Computed values

crystal; symmetry; method; mean atomic volume [Å³ per atom]
Ba2NiCuAs2; No. 187; r2SCAN+rVV10; 24.1